Relaxed structures from a DFT study of a C vacancy near the interface of nitrided SiO2 on the polar faces of 4H-SiC

They can include metastable forms and reference structures, such as a clean host or a free molecule. Learned potentials proposed many of the starting structures, and made any amorphous part.

A periodic cell (C82H3N13O62Si122, charge -3, net moment 1 μB), relaxed in r2SCAN:
282
Lattice="11.0972 0 0 -0.4268 11.089 0 -0.4669 -0.38 26.8402" pbc="T T T"
C 8.023 0.7 0.562
C 2.06 2.066 0.717
C 0.264 7.962 0.701
C 10.175 2.95 0.809
C 3.406 7.307 0.759
N 5.027 1.433 0.937
N 7.201 3.533 0.934
C 1.274 5.084 0.883
N 8.365 8.773 0.871
N 5.405 9.718 0.877
N 10.566 10.975 0.908
N 4.246 4.323 0.966
N 9.301 5.832 0.986
N 2.474 10.275 0.955
Si 6.122 4.932 1.155
Si 9.76 1.145 1.315
Si 5.217 7.975 1.334
Si 2.062 8.562 1.347
Si 10.025 9.264 1.28
Si 7.13 9.992 1.255
Si 1.592 0.333 1.378
Si 6.718 1.91 1.358
Si 3.808 2.667 1.359
Si 0.805 3.357 1.424
Si 8.803 4.176 1.427
Si 3.032 5.524 1.438
Si 7.772 6.911 1.427
Si 4.152 10.83 1.384
Si -0.14 6.264 1.464
C 9.698 1.152 3.222
C 5.868 4.869 3.243
C 2.006 8.524 3.245
C 10.13 9.253 3.21
C 7.139 10.049 3.202
C 1.589 0.399 3.266
C 6.724 1.878 3.251
C 3.721 2.621 3.263
C 0.764 3.356 3.298
C 8.847 4.11 3.304
C 2.901 5.589 3.31
C -0.106 6.311 3.323
C 7.973 7.075 3.313
C 4.987 7.834 3.268
C 4.145 10.771 3.275
Si 8.844 10.501 3.843
Si 6.288 0.165 3.882
Si 3.299 0.906 3.898
Si 0.311 1.629 3.885
Si 8.419 2.379 3.883
Si 5.441 3.151 3.855
Si 2.473 3.86 3.912
Si 10.555 4.585 3.917
Si 7.545 5.349 3.899
Si 4.615 6.09 3.883
Si 1.607 6.806 3.904
Si 9.679 7.551 3.886
Si 6.705 8.315 3.872
Si 3.716 9.038 3.886
Si 0.724 9.754 3.869
C 6.283 0.159 5.792
C 3.295 0.9 5.799
C 0.308 1.629 5.783
C 8.422 2.369 5.787
C 5.441 3.118 5.777
C 2.456 3.857 5.804
C 10.558 4.589 5.805
C 7.564 5.337 5.807
C 4.592 6.085 5.797
C 1.597 6.812 5.805
C 9.695 7.554 5.794
C 6.704 8.306 5.793
C 3.71 9.036 5.8
C 0.731 9.757 5.778
C 8.845 10.5 5.761
Si 1.587 0.391 6.398
Si 9.697 1.129 6.392
Si 6.711 1.885 6.405
Si 3.74 2.626 6.406
Si 0.745 3.358 6.404
Si 8.839 4.105 6.402
Si 5.86 4.844 6.411
Si 2.89 5.586 6.411
Si -0.12 6.324 6.407
Si 7.984 7.064 6.411
Si 5.001 7.806 6.414
Si 2.012 8.535 6.423
Si 10.122 9.274 6.406
Si 7.136 10.017 6.406
Si 4.146 10.755 6.418
C 1.589 0.385 8.287
C 9.697 1.124 8.281
C 6.712 1.884 8.307
C 3.739 2.624 8.295
C 0.742 3.356 8.291
C 8.837 4.105 8.286
C 5.854 4.839 8.315
C 2.883 5.581 8.302
C -0.126 6.324 8.296
C 7.988 7.06 8.318
C 4.997 7.796 8.317
C 2.007 8.529 8.325
C 10.124 9.278 8.31
C 7.134 10.013 8.306
C 4.146 10.749 8.32
Si -0.112 -0.088 8.94
Si 7.99 0.647 8.932
Si 5.004 1.388 8.941
Si 2.037 2.102 8.894
Si 10.104 2.857 8.876
Si 7.137 3.612 8.936
Si 1.169 5.108 8.901
Si 9.274 5.821 8.937
Si 6.277 6.564 8.943
Si 8.417 8.789 8.939
Si 5.426 9.514 8.947
Si 4.151 4.346 8.951
Si 3.293 7.299 8.957
Si 0.296 8.039 8.954
Si 2.434 10.251 8.956
C 10.096 2.855 10.731
C 7.989 0.646 10.828
C 4.998 1.384 10.838
C 2.044 2.092 10.759
C 7.143 3.614 10.836
C 1.167 5.115 10.773
C 9.276 5.816 10.846
C 6.279 6.562 10.848
C 8.42 8.795 10.84
C -0.104 -0.078 10.851
C 4.151 4.344 10.866
C 3.284 7.287 10.866
C 0.284 8.035 10.866
C 5.418 9.501 10.852
C 2.426 10.239 10.865
Si 0.735 3.346 11.197
Si 9.706 1.166 11.447
Si 6.707 1.887 11.442
Si 7.996 7.063 11.443
Si 1.606 0.418 11.517
Si 3.701 2.61 11.474
Si 8.872 4.074 11.454
Si 5.867 4.836 11.48
Si 2.846 5.558 11.501
Si -0.114 6.291 11.5
Si 4.987 7.768 11.494
Si 1.989 8.51 11.492
Si 10.125 9.298 11.481
Si 7.123 10.016 11.453
Si 4.138 10.742 11.463
C 0.734 3.319 12.929
C 9.712 1.184 13.336
C 6.681 1.893 13.316
C 8.001 7.071 13.315
C 7.118 10.019 13.345
C 3.689 2.623 13.381
C 8.901 4.063 13.381
C 5.904 4.841 13.404
C 2.828 5.52 13.434
C 4.972 7.731 13.425
C 1.967 8.499 13.389
C 10.117 9.325 13.4
C 4.143 10.715 13.358
C 1.602 0.427 13.49
C -0.128 6.266 13.455
Si 6.256 0.165 13.938
Si 8.405 2.365 13.922
Si 2.222 3.75 13.94
Si -0.37 4.391 13.934
Si 7.661 5.341 13.934
Si 3.687 8.992 13.934
Si 3.333 0.896 13.98
Si 0.35 1.815 13.99
Si 5.417 3.133 13.988
Si 9.681 7.596 13.964
Si 6.7 8.278 13.973
Si 8.813 10.572 13.953
Si 4.551 5.972 14.06
Si 1.567 6.74 14.08
Si 0.72 9.771 14.081
C 0.752 3.328 15.251
H 6.712 8.274 15.456
O 3.627 0.964 15.621
O 8.375 2.192 15.575
O 7.925 5.479 15.562
O 3.494 8.934 15.567
O 8.544 10.733 15.596
N 6.296 0.402 15.69
O 4.565 5.691 15.715
N 9.504 7.793 15.689
N 5.379 3.099 15.759
N 0.746 9.437 15.841
N 1.618 6.795 15.88
Si 7.915 0.753 16.19
Si 5.046 1.453 16.269
H 0.742 3.32 16.343
Si 2.135 8.433 16.295
Si 8.964 6.345 16.447
Si 5.007 4.486 16.73
Si -0.616 8.794 16.711
O 10.322 5.463 16.754
Si 0.592 6.266 17.19
O 6.113 5.148 17.742
O 0.021 7.698 17.747
O 7.907 0.847 17.778
O 3.908 3.914 17.832
O 8.19 6.794 17.773
O 2.598 8.404 17.83
O 4.878 1.478 17.888
O 9.779 9.711 17.854
Si 6.855 6.334 18.546
O 1.127 5.663 18.629
Si 3.984 2.556 18.726
O 5.907 7.641 18.725
O 0.232 0.687 18.899
O 2.492 1.984 18.971
Si 7.592 0.354 19.27
O 5.997 10.31 19.317
O 2.029 10.418 19.34
Si 9.989 10.474 19.256
Si 2.435 8.851 19.355
Si 1.7 0.741 19.59
Si 5.498 8.818 19.764
O 8.534 10.805 19.808
O 7.42 5.8 19.959
Si 0.648 6.381 20.044
O 3.905 8.785 20.019
O 7.367 1.695 20.136
O 1.385 7.853 20.092
O 4.656 2.725 20.172
O 10.106 6.182 20.173
O -0.394 9.818 20.596
Si 8.767 5.47 20.8
O 8.868 3.834 20.874
O 1.45 0.839 21.201
O 6.19 8.43 21.16
Si 7.86 2.65 21.361
O 1.195 5.688 21.397
Si 5.079 2.508 21.713
O 6.479 3.315 21.921
Si 0.223 10.661 21.87
O 5.449 0.983 22.148
O 7.679 10.272 22.213
O 8.516 6.013 22.288
O 8.59 1.744 22.487
Si 6.611 9.115 22.55
O 3.818 2.928 22.605
O 10.543 0.059 22.804
O 1.272 9.868 22.817
Si 8.971 0.263 23.041
Si 1.281 5.741 23.013
O 5.348 9.766 23.306
O 1.679 4.239 23.433
O 2.414 6.782 23.501
O 7.239 7.995 23.47
Si 5.305 0.195 23.567
Si 7.706 6.47 23.602
O -0.093 6.154 23.741
O 3.74 0.171 23.878
Si 3.043 3.522 23.893
O 6.47 5.483 23.89
Si 2.075 10.281 24.187
O 4.054 4.589 24.489
O 8.614 -0.034 24.597
O 6.167 0.866 24.774
O 4.688 7.12 24.765
Si 3.098 7.414 24.828
Si 5.234 5.579 24.938
O 8.671 6.517 24.87
O 2.688 8.967 24.868
O 2.588 2.425 24.972
Si 10.168 6.032 25.142
O 1.533 0.03 25.161
O -0.065 2.058 25.208
O 8.314 2.341 25.326
O 10.056 4.424 25.409
Si 7.621 0.857 25.557
Si 1.412 1.57 25.702
Si 9.768 2.882 25.84
O -0.223 7.144 26.12
O 2.603 6.681 26.181
O 5.646 5.187 26.405
H 0.855 4.702 26.633

A periodic cell (C82H3N13O62Si122, charge -3, net moment 1 μB), relaxed in r2SCAN:
282
Lattice="11.0972 0 0 -0.4268 11.089 0 -0.4669 -0.38 26.8402" pbc="T T T"
C 8.024 0.763 0.563
C 3.439 7.228 0.634
C 2.017 2.05 0.729
C 0.281 7.948 0.675
C 10.117 2.967 0.83
N 5.494 9.739 0.757
N 5.014 1.42 0.931
C 1.19 5.064 0.868
N 8.45 8.892 0.89
N 2.499 10.249 0.926
N 10.584 10.996 0.904
N 7.063 3.679 0.982
N 4.109 4.21 0.989
N 9.18 5.893 1.02
Si 5.493 7.194 1.028
Si 7.09 10.047 1.231
Si 9.747 1.156 1.322
Si 2.136 8.524 1.292
Si 10.101 9.312 1.29
Si 4.242 10.738 1.317
Si 1.619 0.306 1.361
Si 6.678 1.952 1.351
Si 3.747 2.557 1.39
Si 0.76 3.342 1.438
Si 8.734 4.199 1.441
Si 2.948 5.508 1.397
Si 7.947 7.239 1.432
Si 5.716 4.825 1.469
Si -0.189 6.272 1.462
C 9.709 1.128 3.225
C 6.733 1.851 3.249
C 5.067 7.704 3.199
C 2.047 8.475 3.204
C 10.172 9.232 3.216
C 7.161 10.017 3.196
C 4.181 10.712 3.238
C 1.613 0.363 3.255
C 3.726 2.563 3.289
C 0.762 3.327 3.303
C 8.843 4.093 3.311
C 2.905 5.551 3.287
C -0.099 6.285 3.318
C 8.021 7.064 3.326
C 5.862 4.781 3.356
Si 3.795 8.951 3.796
Si 8.862 10.471 3.84
Si 6.308 0.12 3.864
Si 3.326 0.834 3.892
Si 0.329 1.59 3.884
Si 8.426 2.351 3.887
Si 5.446 3.066 3.918
Si 2.478 3.82 3.913
Si 10.561 4.561 3.92
Si 7.562 5.331 3.925
Si 4.615 6.055 3.911
Si 1.626 6.775 3.889
Si 9.716 7.534 3.912
Si 6.711 8.279 3.857
Si 0.773 9.716 3.858
C 6.304 0.126 5.784
C 3.316 0.853 5.796
C 0.327 1.594 5.783
C 8.435 2.342 5.791
C 5.451 3.069 5.814
C 2.468 3.821 5.805
C 10.569 4.561 5.807
C 7.575 5.316 5.818
C 4.596 6.04 5.816
C 1.612 6.776 5.794
C 9.721 7.529 5.809
C 6.724 8.274 5.789
C 3.746 8.984 5.754
C 0.761 9.721 5.77
C 8.867 10.469 5.76
Si 1.609 0.354 6.397
Si 9.714 1.099 6.393
Si 6.729 1.842 6.419
Si 3.747 2.581 6.416
Si 0.757 3.325 6.405
Si 8.852 4.077 6.409
Si 5.868 4.808 6.425
Si 2.898 5.549 6.419
Si -0.1 6.296 6.412
Si 8.002 7.045 6.418
Si 5.021 7.768 6.408
Si 2.046 8.499 6.403
Si 10.149 9.249 6.409
Si 7.155 9.984 6.402
Si 4.17 10.705 6.399
C 1.605 0.356 8.287
C 9.712 1.097 8.283
C 6.729 1.852 8.316
C 3.749 2.592 8.303
C 0.754 3.327 8.293
C 8.85 4.08 8.29
C 5.868 4.81 8.323
C 2.893 5.551 8.308
C -0.109 6.297 8.299
C 8.005 7.036 8.323
C 5.014 7.767 8.315
C 2.03 8.5 8.315
C 10.144 9.254 8.312
C 7.151 9.986 8.306
C 4.163 10.714 8.311
Si -0.094 -0.112 8.943
Si 8.006 0.618 8.938
Si 5.017 1.354 8.941
Si 2.049 2.073 8.899
Si 10.117 2.831 8.879
Si 7.151 3.583 8.942
Si 1.182 5.08 8.907
Si 9.289 5.797 8.94
Si 6.292 6.538 8.946
Si 8.434 8.765 8.942
Si 5.443 9.485 8.947
Si 4.162 4.317 8.956
Si 3.309 7.272 8.957
Si 0.317 8.015 8.951
Si 2.453 10.222 8.953
C 10.109 2.833 10.734
C 8.004 0.624 10.835
C 5.011 1.359 10.84
C 2.056 2.069 10.764
C 7.156 3.592 10.841
C 1.179 5.093 10.776
C 9.29 5.795 10.848
C 8.433 8.775 10.844
C -0.089 -0.098 10.854
C 4.162 4.321 10.87
C 6.292 6.541 10.85
C 3.297 7.265 10.867
C 0.299 8.015 10.866
C 5.432 9.48 10.855
C 2.441 10.217 10.866
Si 0.748 3.325 11.201
Si 6.719 1.865 11.448
Si 8.009 7.043 11.444
Si 1.621 0.396 11.522
Si 9.721 1.145 11.451
Si 3.714 2.587 11.479
Si 8.885 4.054 11.456
Si 5.88 4.815 11.482
Si 2.857 5.537 11.504
Si -0.099 6.271 11.503
Si 4.999 7.749 11.496
Si 2.003 8.489 11.495
Si 10.139 9.279 11.482
Si 7.136 9.996 11.46
Si 4.151 10.721 11.471
C 0.747 3.304 12.932
C 9.725 1.169 13.341
C 6.691 1.878 13.323
C 8.012 7.055 13.316
C 3.701 2.607 13.388
C 8.913 4.048 13.381
C 5.916 4.827 13.405
C 2.838 5.505 13.437
C 4.982 7.718 13.426
C 1.978 8.483 13.393
C 10.127 9.311 13.402
C 7.127 10.005 13.355
C 4.154 10.7 13.37
C 1.616 0.412 13.499
C -0.115 6.25 13.458
Si 8.417 2.352 13.923
Si 2.234 3.735 13.945
Si -0.359 4.376 13.937
Si 7.672 5.326 13.935
Si 3.696 8.977 13.942
Si 6.265 0.153 13.954
Si 3.348 0.883 13.999
Si 0.362 1.802 13.989
Si 5.428 3.122 13.995
Si 9.693 7.581 13.962
Si 6.711 8.261 13.977
Si 8.822 10.558 13.96
Si 4.561 5.962 14.056
Si 1.578 6.726 14.088
Si 0.729 9.756 14.085
C 0.758 3.31 15.254
H 6.722 8.253 15.46
O 3.646 0.963 15.642
O 8.391 2.191 15.575
O 7.935 5.463 15.562
O 3.499 8.921 15.575
O 8.549 10.73 15.603
N 6.305 0.407 15.708
O 4.571 5.697 15.71
N 9.514 7.78 15.685
N 5.389 3.107 15.768
N 0.748 9.43 15.845
N 1.625 6.788 15.891
Si 7.927 0.758 16.199
Si 5.06 1.466 16.296
H 0.745 3.301 16.346
Si 2.137 8.429 16.306
Si 8.972 6.335 16.444
Si 5.013 4.502 16.732
Si -0.617 8.785 16.711
O 10.329 5.455 16.759
Si 0.594 6.263 17.2
O 6.109 5.185 17.738
O 7.917 0.879 17.785
O 3.913 3.943 17.836
O 8.2 6.804 17.762
O 0.025 7.698 17.752
O 2.588 8.426 17.844
O 9.752 9.691 17.849
O 4.907 1.526 17.921
Si 6.857 6.372 18.534
O 1.116 5.663 18.645
Si 3.99 2.599 18.75
O 5.936 7.7 18.707
O 0.26 0.668 18.817
O 2.503 1.997 18.942
Si 9.995 10.487 19.228
Si 7.611 0.413 19.289
O 6.015 10.368 19.348
Si 2.448 8.865 19.375
O 2.049 10.434 19.383
Si 1.702 0.76 19.558
O 8.989 -0.224 19.808
Si 5.52 8.861 19.762
O 7.409 5.836 19.948
O 3.929 8.805 20.014
O 7.408 1.774 20.137
Si 0.639 6.394 20.053
O 1.414 7.847 20.116
O 4.592 2.819 20.226
O 10.091 6.274 20.178
O -0.384 9.846 20.573
Si 8.752 5.571 20.815
O 8.901 3.94 20.92
O 1.387 0.919 21.152
O 6.212 8.466 21.158
Si 7.886 2.744 21.362
O 1.138 5.64 21.401
Si 5.092 2.666 21.757
Si 0.196 10.729 21.838
O 6.513 3.443 21.887
O 5.443 1.135 22.17
O 7.587 10.409 22.185
O 8.449 6.195 22.262
O 8.594 1.843 22.506
Si 6.553 9.221 22.534
O 10.499 0.096 22.764
O 3.946 3.178 22.751
O 1.272 9.994 22.79
Si 8.938 0.341 23.026
Si 1.153 5.832 23.011
O 5.252 9.865 23.224
O 1.827 7.211 23.467
O 7.212 8.172 23.52
Si 5.269 0.298 23.553
O 1.948 4.58 23.61
Si 7.666 6.636 23.597
O -0.303 5.912 23.679
O 3.702 0.337 23.855
O 6.413 5.671 23.873
O 4.274 7.121 23.992
Si 3.208 3.715 24.092
Si 2.052 10.429 24.16
O 8.608 0.015 24.584
Si 2.865 7.573 24.652
O 6.149 0.888 24.785
Si 5.118 5.984 24.797
O 4.293 4.586 24.893
O 8.619 6.633 24.876
O 2.671 9.147 24.89
O 2.579 2.57 25.034
O 1.487 0.163 25.117
Si 10.073 6.032 25.131
O -0.076 2.191 25.224
O 8.263 2.368 25.343
O 9.876 4.474 25.525
Si 7.601 0.872 25.56
Si 1.399 1.676 25.709
Si 9.705 2.911 25.869
O 2.649 6.73 26.022
O -0.233 7.108 26.085
O 5.475 6.612 26.206
H 0.77 4.684 26.618

A periodic cell (C82H3N13O62Si122, charge -2), relaxed in r2SCAN:
282
Lattice="11.0972 0 0 -0.4268 11.089 0 -0.4669 -0.38 26.8402" pbc="T T T"
C 8.023 0.702 0.566
C 2.06 2.068 0.722
C 0.265 7.964 0.703
C 10.175 2.953 0.812
C 3.409 7.31 0.762
N 5.027 1.436 0.941
N 7.2 3.536 0.939
C 1.275 5.087 0.888
N 8.365 8.774 0.876
N 5.405 9.721 0.881
N 10.565 10.978 0.913
N 4.248 4.326 0.972
N 9.299 5.836 0.992
N 2.474 10.279 0.96
Si 6.119 4.934 1.152
Si 9.759 1.149 1.315
Si 5.219 7.979 1.336
Si 2.063 8.565 1.347
Si 10.026 9.267 1.28
Si 7.131 9.995 1.255
Si 1.592 0.336 1.378
Si 6.718 1.913 1.358
Si 3.808 2.67 1.359
Si 0.805 3.359 1.425
Si 8.803 4.179 1.427
Si 3.032 5.527 1.439
Si 7.77 6.921 1.428
Si 4.152 10.834 1.384
Si -0.141 6.267 1.465
C 9.698 1.155 3.227
C 2.006 8.527 3.248
C 10.13 9.256 3.213
C 7.139 10.052 3.207
C 1.589 0.402 3.27
C 6.723 1.882 3.256
C 3.721 2.624 3.268
C 0.764 3.359 3.303
C 8.846 4.113 3.308
C 5.867 4.872 3.251
C 2.902 5.592 3.315
C -0.107 6.314 3.327
C 7.971 7.079 3.317
C 4.987 7.837 3.274
C 4.145 10.774 3.279
Si 8.844 10.503 3.842
Si 6.288 0.169 3.881
Si 3.299 0.909 3.897
Si 0.311 1.632 3.884
Si 8.418 2.382 3.882
Si 5.441 3.154 3.855
Si 2.473 3.863 3.912
Si 10.555 4.588 3.916
Si 7.544 5.352 3.897
Si 4.615 6.093 3.884
Si 1.607 6.81 3.903
Si 9.678 7.554 3.884
Si 6.704 8.319 3.871
Si 3.715 9.041 3.886
Si 0.724 9.756 3.868
C 6.282 0.162 5.798
C 3.295 0.903 5.803
C 0.307 1.632 5.789
C 8.421 2.372 5.792
C 5.441 3.12 5.782
C 2.455 3.86 5.809
C 10.558 4.591 5.81
C 7.564 5.341 5.81
C 4.592 6.089 5.802
C 1.596 6.817 5.809
C 9.694 7.557 5.796
C 6.703 8.31 5.799
C 3.709 9.04 5.806
C 0.73 9.76 5.782
C 8.844 10.503 5.766
Si 1.587 0.394 6.394
Si 9.695 1.132 6.388
Si 6.711 1.888 6.404
Si 3.74 2.629 6.402
Si 0.745 3.361 6.404
Si 8.838 4.108 6.397
Si 5.86 4.847 6.407
Si 2.89 5.591 6.406
Si -0.121 6.328 6.401
Si 7.983 7.068 6.407
Si 5 7.81 6.413
Si 2.012 8.539 6.422
Si 10.121 9.276 6.402
Si 7.135 10.021 6.406
Si 4.146 10.758 6.415
C 1.588 0.386 8.289
C 9.695 1.126 8.283
C 6.712 1.886 8.313
C 3.739 2.627 8.298
C 0.742 3.358 8.3
C 8.834 4.109 8.288
C 5.853 4.843 8.319
C 2.883 5.585 8.303
C -0.128 6.329 8.296
C 7.987 7.064 8.321
C 4.996 7.8 8.324
C 2.007 8.533 8.335
C 10.123 9.28 8.314
C 7.133 10.018 8.316
C 4.145 10.752 8.326
Si -0.113 -0.086 8.931
Si 7.991 0.652 8.932
Si 5.003 1.391 8.938
Si 2.04 2.101 8.885
Si 10.098 2.86 8.867
Si 7.136 3.615 8.932
Si 4.15 4.35 8.944
Si 1.169 5.117 8.889
Si 9.272 5.825 8.93
Si 6.276 6.567 8.941
Si 8.416 8.791 8.937
Si 5.425 9.517 8.946
Si 3.293 7.301 8.956
Si 0.295 8.042 8.95
Si 2.434 10.257 8.953
C 10.089 2.855 10.727
C -0.108 -0.079 10.849
C 7.992 0.653 10.841
C 4.996 1.386 10.845
C 2.047 2.087 10.758
C 7.141 3.616 10.84
C 1.168 5.125 10.763
C 9.274 5.819 10.846
C 8.418 8.797 10.844
C 4.149 4.348 10.867
C 6.278 6.564 10.851
C 3.282 7.29 10.876
C 0.281 8.036 10.872
C 5.417 9.503 10.858
C 2.425 10.247 10.877
Si 0.735 3.353 11.157
Si 9.711 1.162 11.44
Si 6.704 1.892 11.444
Si 8.867 4.082 11.443
Si 7.992 7.065 11.442
Si 1.591 0.412 11.501
Si 3.707 2.619 11.463
Si 5.867 4.841 11.481
Si 2.848 5.56 11.494
Si -0.12 6.295 11.492
Si 4.989 7.77 11.497
Si 1.986 8.513 11.493
Si 10.12 9.298 11.48
Si 7.124 10.017 11.456
Si 4.143 10.744 11.463
C 0.735 3.345 12.887
C 9.727 1.187 13.349
C 6.686 1.898 13.32
C 7.999 7.074 13.315
C 7.114 10.024 13.35
C 3.689 2.626 13.38
C 8.901 4.066 13.376
C 5.904 4.846 13.406
C 2.826 5.519 13.444
C 4.969 7.738 13.432
C 1.967 8.5 13.389
C 10.114 9.327 13.4
C 4.137 10.725 13.361
C 1.591 0.432 13.504
C -0.13 6.269 13.46
Si 6.258 0.172 13.945
Si 0.359 1.855 13.909
Si 8.407 2.372 13.939
Si 2.215 3.751 13.9
Si -0.374 4.399 13.912
Si 7.66 5.347 13.935
Si 3.684 8.998 13.942
Si 3.333 0.901 14.005
Si 5.424 3.14 13.994
Si 9.674 7.599 13.972
Si 6.7 8.28 13.98
Si 8.807 10.568 13.953
Si 4.553 5.976 14.068
Si 1.565 6.746 14.094
Si 0.718 9.76 14.082
C 0.736 3.316 15.209
H 6.713 8.278 15.463
O 3.633 0.975 15.633
O 8.386 2.196 15.585
O 7.936 5.476 15.557
O 3.485 8.954 15.571
O 8.559 10.745 15.595
N 6.302 0.41 15.693
O 4.555 5.684 15.716
N 9.494 7.799 15.691
N 5.38 3.105 15.76
N 0.734 9.444 15.838
N 1.621 6.806 15.881
Si 7.921 0.755 16.203
Si 5.056 1.462 16.286
H 0.721 3.291 16.299
Si 2.129 8.447 16.306
Si 8.97 6.344 16.451
Si 5.012 4.492 16.743
O 10.339 5.463 16.718
Si -0.627 8.799 16.718
Si 0.595 6.272 17.196
O 6.121 5.157 17.738
O 0.013 7.699 17.742
O 7.909 0.846 17.785
O 3.91 3.915 17.833
O 8.206 6.781 17.78
O 2.588 8.414 17.835
O 4.89 1.489 17.898
O 9.772 9.717 17.856
O 1.124 5.665 18.628
Si 6.865 6.336 18.557
Si 3.988 2.562 18.742
O 5.924 7.648 18.72
O 0.246 0.681 18.889
O 2.498 1.984 18.971
Si 7.596 0.358 19.286
O 6.004 10.312 19.322
Si 9.996 10.479 19.264
Si 2.44 8.854 19.368
O 2.044 10.422 19.353
Si 1.707 0.742 19.599
O 8.97 -0.272 19.814
Si 5.508 8.818 19.77
O 7.424 5.798 19.966
O 3.915 8.774 20.015
O 7.37 1.704 20.14
Si 0.649 6.379 20.055
O 1.385 7.852 20.09
O 4.661 2.738 20.181
O 10.108 6.182 20.174
O -0.385 9.82 20.596
Si 8.772 5.471 20.813
O 8.872 3.837 20.884
O 1.446 0.845 21.204
O 6.2 8.427 21.162
Si 7.864 2.654 21.373
O 1.201 5.686 21.402
Si 5.082 2.515 21.726
O 6.483 3.321 21.931
Si 0.226 10.663 21.877
O 5.451 0.988 22.151
O 7.676 10.276 22.215
O 8.519 6.022 22.295
O 8.593 1.744 22.493
O 3.817 2.933 22.611
Si 6.611 9.116 22.555
O 10.543 0.056 22.807
O 1.277 9.871 22.819
Si 8.972 0.263 23.046
Si 1.284 5.743 23.021
O 5.343 9.766 23.3
O 1.679 4.241 23.442
O 2.416 6.785 23.505
O 7.239 8.001 23.48
Si 5.304 0.195 23.568
Si 7.707 6.476 23.61
O -0.092 6.157 23.744
O 3.74 0.176 23.881
Si 3.044 3.525 23.901
O 6.473 5.487 23.895
Si 2.078 10.283 24.192
O 4.055 4.593 24.496
O 8.617 -0.035 24.602
O 6.168 0.863 24.776
O 4.691 7.125 24.771
Si 3.1 7.418 24.832
Si 5.236 5.583 24.94
O 8.672 6.521 24.878
O 2.689 8.97 24.875
O 2.591 2.428 24.981
Si 10.169 6.036 25.144
O 1.533 0.032 25.165
O -0.065 2.06 25.212
O 8.313 2.342 25.331
O 10.057 4.428 25.416
Si 7.622 0.858 25.557
Si 1.413 1.572 25.703
Si 9.768 2.886 25.841
O -0.219 7.145 26.124
O 2.606 6.683 26.186
O 5.645 5.195 26.41
H 0.855 4.704 26.637
